Within DFT (PBEsol), Bi2Ag5Cs (P3m1) is found to have an E_f of 0.03 eV per atom. Within DFT (PBEsol), AlInSe2 (I4/mcm) is found to have a K0 of 35 GPa. Pb3Si5 (R3m) was studied in DFT (PBEsol), where its electronic density of states near the Fermi level (within about 0.2 eV) equals 0.106 states/eV per atom, its VRH shear modulus G equals 30.23 GPa, its Hill Young's modulus EH equals 76.52 GPa, its elastic constant C11 equals 97.42 GPa, its elastic constant C12 equals 34.98 GPa and its elastic constant C13 equals 29.53 GPa. HfZrO4 (I-4m2) (at 10 GPa) was studied in DFT (r2SCAN), where its a equals 3.953 Å, its c equals 10.32 Å, its volumetric mass density equals 6.873 g cm⁻³, its average nearest-neighbor distance equals 2.032 Å, its d_min(Hf–first shell) equals 2.027 Å and its longest Hf–X distance (X = first-shell neighbor) equals 2.087 Å. Nb3Ta4 (P6/mmm) was studied in DFT (r2SCAN), where its average volume per atom equals 18.4 Å³ per atom. SrCsH2F (P4/mmm) was studied in r²SCAN+D3(BJ)-ATM, where its average electron effective mass equals 0.46 m_0. Zn2PdNiAs2 (P-4m2) (uniaxial strain ∥ [100]: +1.5%, transverse dimensions constant) was studied in PET-OMat-S (machine-learned potential) (remark: without LO-TO splitting), where its highest Γ-point phonon frequency equals 210 1/cm. CsAg2RhF6 (R-3) was studied in PBEsol+DMFT, where its largest lasting magnetic moment of any d shell in the paramagnetic regime equals 0.028 Bohr magnetons and its largest unscreened (instantaneous) d-shell local moment equals 0.804 Bohr magnetons. Within DFT (PBEsol), Cd4MgSe3Te2 (R3m) (remark: without LO-TO splitting) is found to have a highest Γ-point phonon frequency of 259 1/cm. Ti2CN (Pnnm) (with the lattice vectors of Zr2CN) was studied in WC, where its electronic density of states near the Fermi level (within about 0.2 eV) equals 0.434 states/eV per atom. Within rVV10, InGeCrF6 (P3) (-1.5% strain applied along the [11-20] axis) is found to have a net magnetization of 0.33 μB per atom. Within rVV10, BiTl4Sb3 (I4/mmm) (with the lattice vectors of In4BiSb3) is found to have an average nearest-neighbor distance of 3.491 Å and a mean Tl-site bond distance (CN = 12) of 3.520 Å. Within DFT (PBEsol), beta″-Al3Mg is found to have an electronic density of states near the Fermi level (within about 0.2 eV) of 0.342 states/eV per atom, a Drude plasma energy ħω_p averaged over directions of 9.665 eV and an orientationally averaged ρλ figure of merit of 7.031 10⁻¹⁶ Ω m². RbNa2CuO2 (I4mm) was studied in DFT (PBEsol), where its volumetric mass density equals 3.640 g cm⁻³, its average nearest-neighbor distance equals 2.146 Å, its a equals 4.459 Å and its mean Rb-site bond distance (CN = 13) equals 3.231 Å. Zn3Sn2O5 (R3m) was studied in DFT-LDA (remark: doubtful: it includes the strain energy of another functional's geometry), where its E_f equals -1.43 eV per atom. Within DFT (r2SCAN), Al3In3P2Sb4 (P3m1) (at a pressure of 6 GPa) is found to have an average volume per atom of 26.6 Å³ per atom.